When HfSnO4 (Cmmm) (-1.2% uniaxial strain along [001]) is calculated with PBEsol, the lowest optical phonon at the zone centre (negative if imaginary) is 120.1 cm⁻¹.

When Sc3BSn (Pm-3m) (+2% uniaxial strain along [111], other dimensions held) is calculated with PET-OMat-S (machine-learned potential), the lowest optical phonon at the zone centre (negative if imaginary) is 117.0 cm⁻¹.